Calculated properties

Compound, Symmetry, Case, Functional, Remark, Result
ThCr2Si2-type SrCo2Si2, I4/mmm, r2SCAN structure, HSE06 hybrid DFT, -, "resistivity–mean free path product for transport along a, constant-λ approximation 24.6 ×10⁻¹⁶ Ω m²; (ρ₀λ)_c, constant mean free path 18.0 ×10⁻¹⁶ Ω m²; resistivity-mean free path product ρλ in the constant-λ approximation (from the orientationally averaged conductivity) 21.9 ×10⁻¹⁶ Ω m²"
reaction PH* → H* + P* on Ni/Si-terminated NiSi(010) (axes b < a < c), -, -, optB88-vdW//rev-vdW-DF2, not checked against measurements, ΔrE for separately adsorbed species -0.48 eV
the reaction Ti(N(CH3)2)3Cp(g) + 1/2 [AlI3]2(g) + 7/2 H2(g) → TiAl(s) + CpH(g) + 3 HN(CH3)2(g) + 3 HI(g), -, -, ωB97M(2) with measured sublimation enthalpies and rev-vdW-DF2's formation energy of the solid, the same calculation in ωB97M-V missed its lab check, 298 K reaction enthalpy 4.78 eV
clean Ta(110), -, "surface Ta atom (bonded to 10 Ta, and to Cl and Al of the adsorbate; 0.1 Å above the adsorbate-free surface's top heavy atom) beside reacted AlCl3 (split into Al (on Ta) and 3 × Cl (on Ta)), adsorbate coverage of 0.81 per nm²", PBEsol ΔSCF on r2SCAN+rVV10 geometries, "its lab check passed, but had no case like this; other products may be lower", "Ta 4f7/2 core-level binding energy (CLBE, Fermi-level reference, aligned to one measured peak) 22.10 eV; Ta 4f7/2 chemical shift referenced to the substrate's own Ta 4f7/2 line 0.54 eV"
SiH2F(ads) on NbSi2(10-12) with Si termination, -, -, optB88-vdW//rev-vdW-DF2, the same calculation in rev-vdW-DF2 missed its lab check, "ΔE_form with HF, SiH4 and H2 gases as the energy reference -1.99 eV"
MoO2(NH3)Cl2(ad) → MoO2(NH3)Cl(ad) + Cl(ad) on β-Mo2N(001) (Mo/N-terminated), -, -, harmonic transition-state theory on RPBE//rev-vdW-DF2, -, "200 °C forward rate constant, log10(k/s⁻¹) 9.4; 300 °C forward rate constant, log10(k/s⁻¹) 10.0; 400 °C forward rate constant, log10(k/s⁻¹) 10.5; common logarithm of the rate constant of the back reaction in s⁻¹ per site, at 300 °C and unit coverages 11.8"
the first transition state in the aqueous cleavage of the Si-O bond of SiH(OH)2-OSiH3 (a cluster model of hydrogen silsesquioxane) by HF, -, "3 further explicit waters, etchant at 1 mol/L, associative path; at this point: Si-F forms and H transfer", B3LYP-D4/C-PCM, -, Si(central)–O(leaving) bond length 1.683 Å; absolute value of the imaginary frequency 192 cm^-1; interatomic distance r(Si-F) for the developing bond 2.200 Å; angle of the bond being formed to the leaving-group bond 175 degrees
periclase (MgO), -, "point defect Sn_Mg, charge 0, atom: O with 5 Mg at 1.97 to 2.15 Å and 1 Sn at 2.31 Å, 2.3 Å from the defect", r2SCAN ΔSCF, such values missed their lab check, O 1s XPS chemical shift relative to the defect-free host -0.59 eV; initial-state contribution to the O 1s core-level shift relative to the perfect crystal -0.01 eV; core-hole screening component of the oxygen 1s XPS chemical shift vs. the defect-free crystal -0.58 eV
wurtzite AlN(0001) capacitor with short-circuited Ta(110) electrodes, -, "8 cation layers thick, bcc Ta strained to match the film, abrupt interfaces, single domain", r2SCAN+rVV10, not checked against measurements, zero-field OOP polarization of the mid-film geometry (layered-hexagonal ref.) 137.1 μC/cm²; electric displacement D at the film center 138.7 μC/cm²; out-of-plane lattice strain in the center of the film relative to bulk under the same in-plane strain 0.2 %; mean out-of-plane polar cation–anion off-centring in the bulk material 0.59 Å
one nitrogen atom incorporated on the silicon sublattice of CoSi at 4.4 Å below the Co/Si-terminated (100) face, -, -, r2SCAN+rVV10 on rescaled rev-vdW-DF2 geometries, the same calculation in rev-vdW-DF2 missed its lab check on pure metals; the slab may have a lower magnetic state; the clean slab may be magnetic, formation energy of substitutional N at the Si site relative to NH3(g) − 3/2 H2(g) and Si(s) 4.79 eV
"CuI + SiH2Cl2 → CuH(SiHCl2)I (gas phase, oxidative addition)", -, -, ωB97X-D3(BJ), "a species has a lower, rearranged form; a species is a high-lying triplet, not what would really form", r(Si···H) in the product (cleaved bond) 3.90 Å; Si–H Mayer bond order in the product (broken bond) 0.02; Cu–Si internuclear separation for the product's new bond 2.43 Å; Mayer bond order of the product's new copper–silicon bond 0.51; Cu–H internuclear separation for the product's new bond 1.52 Å; Mayer bond order of the product's new copper–hydrogen bond 0.74
bare Ru(0001), -, "surface Ru atom (bonded to 9 Ru, and to Pt of the adsorbate; level with the adsorbate-free surface's top heavy atom; one of 3 alike) beside reacted Pt(MeCp)Me3 (split into C2H6Pt (on Ru), C6H7 (on Ru) and CH3 (on Ru)), coverage 0.99 per nm²", r2SCAN ΔSCF on r2SCAN+rVV10 geometries, "its lab check passed, but had no case like this; other products may be lower", "Ru 3d5/2 core-level binding energy (CLBE, Fermi-level reference, aligned to one measured peak) 279.80 eV; Ru 3d5/2 chemical shift referenced to the substrate's own Ru 3d5/2 line -0.19 eV; Ru 3d5/2 XPS shift due to initial-state effects, measured from the substrate's own peak -0.12 eV; final-state contribution to the Ru 3d5/2 core-level shift relative to the substrate peak -0.07 eV"
indium gallium zinc oxide (InGaZnO4), P2/m, "point defect P_O, cations ordered, O site, first shell of 3 In + 1 Zn with mean distance 2.12 Å, m_tot = 0 μB at q = +7 and 1 μB at q = +6, metastable (not lowest-energy) state at q = +6", r2SCAN + one-dimensional multiphonon theory with HSE06 coupling, "it has rearranged away from the named sites; one charge is never the lowest (negative U); an unsure charge correction; from an extrapolated curve; near or past the s-wave limit, so it only shows fast capture; such values missed their lab check badly, and real capture can be far faster", "direct nonradiative multiphonon electron capture cross section at T = 300 K, initial charge state +7 5.6e-11 cm²"
fluorine-passivated β-Ga2O3(010) with 11.6 fluorine atoms per nm², -, "ligand transfer F* + SiCl4 → Cl* + SiFCl3, which hands Cl to a top Ga atom (originally bonded to 3 F and 2 O; already with 1 Cl in place of as many F), 1.37 nm² surface cell", rev-vdW-DF2//r2SCAN+rVV10, "r2SCAN+rVV10 missed its lab check on barriers; a lower path may exist; the surface is metastable, as it has a lower form", "ΔE‡ relative to the adsorbed state 1.27 eV; transition state energy with respect to the separated reactants 0.80 eV; barrier for the reverse step, starting from the adsorbed products 1.73 eV; maximum energy climb along the path through desorption, from any state to a later one 1.27 eV"
Si(100)-(2×1):H with one H per dimer atom, -, "reaction Si-H* + Mo(cht)(CO)3 → Si-Mo(CO)3(cht·H)* (Mo(cht)(CO)3 = tricarbonyl(cycloheptatriene)molybdenum), 1.18 nm² supercell, gas pressure 10 Pa", transition-state theory on HSE06-D3(BJ)//r2SCAN+rVV10, "r2SCAN+rVV10 missed its lab check on sticking probabilities; the product can fall back, so it assumes a further step that takes 1 s", "log10 of the net rate per site in s⁻¹ at 150 °C, ignoring competing reactions -9.0; log10 of the net rate per site in s⁻¹ at 250 °C, ignoring competing reactions -10.1; log10 of the net rate per site in s⁻¹ at 350 °C, ignoring competing reactions -10.8; log10 of the net rate per site in s⁻¹ at 450 °C, ignoring competing reactions -11.3"
amorphous In-Ga-Zn oxide (In:Ga:Zn = 4:2:3), -, "O atom (bonded to 1 In, 1 Ga and 2 Zn; 3.77 Å from the defect) at interstitial H (charge +1; as a hydroxyl; nearest metals Zn at 2.3 Å, Zn at 2.4 Å, Zn at 2.4 Å, In at 2.5 Å and Ga at 3.0 Å)", LAK on r2SCAN geometries, such values missed their lab check; a learned potential made the glass, C_Q(¹⁷O) -2.17 MHz